First-principles data

With r2SCAN ΔSCF on r2SCAN+rVV10 geometries, we obtain for an F atom (bonded to Si, and to Zr of the surface; F-Si 1.80 Å, F-surface Zr 2.22 Å) of intact adsorbed SiF4 on bare monoclinic ZrO2(-111) (coverage 0.75 per nm²) (remark: its lab check passed, but had no case like this; at best metastable, as a reacted form is lower) a core-level F 1s binding energy (from the vacuum level of the adsorbate-free surface, calibrated to one measured line) of 690.55 eV.
Calculations on a surface F atom (bonded to Hf, and to B of the adsorbate; 0.5 Å below the adsorbate-free surface's top heavy atom) beside intact adsorbed BF3 on fluorinated monoclinic HfO$_2$($\bar{1}$11) surface (18.3 F/nm²) (surface coverage 0.76 nm⁻²) with PBEsol ΔSCF on r2SCAN+rVV10 geometries (remark: its lab check passed, but had no case like this; the surface is metastable, as it has a lower form; a bond of the surface opens) yield a core-level F 1s binding energy (from the vacuum level of the adsorbate-free surface, calibrated to one measured line) of 693.09 eV.
Calculations on an F atom (in F4Mo; bonded to Mo; F-Mo 1.83 Å) of reacted MoF6 (split into F4Mo (on Ga and O) and 2 × F (on Ga)) on bare β-Ga2O3(010) (coverage 0.73 per nm²) with PBEsol ΔSCF on r2SCAN+rVV10 geometries (remark: its lab check passed, but had no case like this; the surface is metastable, as it has a lower form; other products may be lower; less sure, as electrons probably drifted into a level that the hole pulls down) yield a core-level F 1s binding energy (from the vacuum level of the adsorbate-free surface, calibrated to one measured line) of 690.89 eV.
With r2SCAN ΔSCF on r2SCAN+rVV10 geometries, we obtain for an F atom (in F5Mo; bonded to Mo; one of 3 alike) of reacted MoF6 (split into F5MoO (with O from the slab, on Zn) and F (on Zn)) on fluorinated wurtzite ZnO(10-10), with 11.9 F per nm² (coverage 0.75 per nm²) (remark: its lab check passed, but had no case like this; the surface is metastable, as it has a lower form; other products may be lower; less sure, as electrons probably drifted into a level that the hole pulls down) a core-level F 1s binding energy (from the vacuum level of the adsorbate-free surface, calibrated to one measured line) of 691.92 eV.
Calculations on a surface F atom (bonded to Al, and to Hf of the adsorbate; accepting an H bond from N; level with the adsorbate-free surface's top heavy atom; one of 2 alike) beside intact adsorbed Hf(NMe2)4 on AlN(10-10), with one F on each top Al and one H on each top N (surface coverage 1.08 nm⁻²) with r2SCAN ΔSCF on r2SCAN+rVV10 geometries (remark: its lab check passed, but had no case like this) yield a core-level F 1s binding energy (from the vacuum level of the adsorbate-free surface, calibrated to one measured line) of 691.91 eV.
With PBEsol ΔSCF on r2SCAN+rVV10 geometries, we obtain for an F atom (bonded to Ti of the surface; one of 2 alike) of reacted NF3 (split into NO (with O from the slab, with no bond to the surface) and 3 × F (on Ti)) on hydroxylated anatase TiO$_2$ (001) facet with 4.7 singly coordinated OH groups per nm² (surface coverage 0.78 nm⁻²) (remark: its lab check passed, but had no case like this; the real surface's full reconstruction is left out; other products may be lower) a core-level F 1s binding energy (from the vacuum level of the adsorbate-free surface, calibrated to one measured line) of 689.89 eV.
With PBEsol ΔSCF on r2SCAN+rVV10 geometries, we obtain for an F atom (bonded to 3 Co of the surface; one of 2 alike) of reacted SF4 (split into F2S (on Co) and 2 × F (on Co)) on bare Co(0001) (coverage 1.19 per nm²) (remark: its lab check passed, but had no case like this; other products may be lower) a core-level F 1s binding energy (from the Fermi level, calibrated to one measured line) of 683.84 eV.
With PBEsol ΔSCF on r2SCAN+rVV10 geometries, we obtain for an F atom (in FN; bonded to N) of reacted NF3 (split into FN (on Pt) and 2 × F (on Pt)) on clean Pt(111) surface (surface coverage 0.94 nm⁻²) (remark: its lab check passed, but had no case like this; other products may be lower) a core-level F 1s binding energy (from the Fermi level, calibrated to one measured line) of 684.93 eV.
With RPBE ΔSCF on r2SCAN+rVV10 geometries, we obtain for an F atom (bonded to Nb; F-Nb 1.89 Å; one of 4 alike) of intact adsorbed NbF5 on clean Cu(111) surface (surface coverage 1.14 nm⁻²) (remark: its lab check passed, but had no case like this) a core-level F 1s binding energy (from the Fermi level, calibrated to one measured line) of 684.55 eV.
Calculations on an added F atom (bonded to 1 Ga at 1.76 Å; 0.9 Å into the amorphous SiO2 from the interface at the Ga face (0001) of GaN) at a Ga dangling bond (backed by three N) with added F (charge 0; at the interface at the Ga face (0001) of GaN) in a stack of slab of GaN with SiO$_2$-covered polar faces with r2SCAN ΔSCF on HSE06 geometries (remark: atoms' shifts narrowly missed their lab check; one small model of the interface) yield a core-level F 1s binding energy (from the valence band maximum of GaN, calibrated to one measured line) of 681.85 eV.
Calculations on an F atom (in C5HF6O2; bonded to C; one of 6 alike) of reacted hexafluoroacetylacetone (enol) (split into C5HF6O2 (on N and Si) and H (on N)) on β-Si$_3$N$_4$ (0001) surface without adsorbates (surface coverage 0.67 nm⁻²) with HSE06 ΔSCF on r2SCAN+rVV10 geometries (remark: its lab check passed, but had no case like this; the surface is metastable, as it has a lower form; other products may be lower) yield a core-level F 1s binding energy (from the vacuum level of the adsorbate-free surface, calibrated to one measured line) of 693.07 eV.
With r2SCAN ΔSCF on r2SCAN+rVV10 geometries, we obtain for an F atom (in F2Si; bonded to Si; one of 2 alike) of the adsorbed product of the step O-H* + O-SiF3* → (O)2SiF2* + HF (earlier: SiF4 binds at O-H and loses F as HF) on a-SiO$_2$ (4.1 OH/nm²) (surface coverage 0.69 nm⁻²) (remark: its lab check passed, but had no case like this; one small patch, and a learned potential made the glass; the surface is metastable, as it has a lower form; the product may have lower forms) a core-level F 1s binding energy (from the vacuum level of the adsorbate-free surface, calibrated to one measured line) of 693.30 eV.